Computed values

gaseous Zr(OMe)4(OH2), name: aquatetramethoxozirconium | ωB97M-V//ωB97X-D3(BJ) (remark: the ion is at best metastable) | Zr 4d weight in the excess-electron MO of the fragmented anion 62 % | Zr 5s weight in the excess-electron MO of the fragmented anion 30 % | O 2p weight in the excess-electron MO of the fragmented anion 5 % | excess-electron orbital RMS radius, dissociated anion 1.9 Å